Crystal	Symmetry	Functional	Result
La2Ni3RuAs4	P-4m2	DFT (r2SCAN)	Curie temperature 102 K; total magnon bandwidth W_mag 460 meV
BaCr3F12Rb2	R-3m	DFT (r2SCAN)	Curie temperature 92 K; mean-field estimate of the ordering temperature 180 K; Curie–Weiss temperature 180 K; total magnon bandwidth W_mag 42 meV; stiffness constant D in the magnon dispersion E = Dq² 26 meV Å²; exchange stiffness coefficient 0.36 pJ/m
BrEuPSr	R3m	r2SCAN+U	Curie temperature 1.9 K; mean-field estimate of the ordering temperature 3.7 K; Curie–Weiss temperature 3.7 K; total magnon bandwidth W_mag 0.43 meV; stiffness constant D in the magnon dispersion E = Dq² 0.45 meV Å²; exchange stiffness coefficient 0.01 pJ/m
I6MnNa2Tl	R3	DFT (r2SCAN)	Curie temperature 180 K; mean-field estimate of the ordering temperature 212 K; Curie–Weiss temperature 212 K; total magnon bandwidth W_mag 33 meV
HfTi4Mn5	P4/mmm	DFT (r2SCAN)	Curie temperature 891 K; mean-field estimate of the ordering temperature 1120 K; Curie–Weiss temperature 1090 K; total magnon bandwidth W_mag 580 meV; stiffness constant D in the magnon dispersion E = Dq² 901 meV Å²; exchange stiffness coefficient 17 pJ/m
CdNi2TeO6	R3	DFT (r2SCAN)	Curie temperature 104 K; mean-field estimate of the ordering temperature 167 K; Curie–Weiss temperature -178 K; total magnon bandwidth W_mag 45 meV
BaSrFe2O6	P4/mmm	DFT (r2SCAN)	Curie temperature 378 K; mean-field estimate of the ordering temperature 739 K; Curie–Weiss temperature 739 K; total magnon bandwidth W_mag 227 meV
EuF8Y2	Cm	r2SCAN+U	Curie temperature 0.18 K; mean-field estimate of the ordering temperature 0.65 K; Curie–Weiss temperature 0.65 K; total magnon bandwidth W_mag 0.095 meV